Calculated properties

[r2SCAN+U] O3Tl2V (space group P21/m): shear modulus G = 14 GPa, elastic modulus = 37 GPa
[r2SCAN meta-GGA] lithium peroxide (Li2O2) (space group P-62m): E_f = -1.52 eV/atom [experiment: Li2O2 (P63/mmc): formation enthalpy -634.3 kJ/mol (298.15 K)]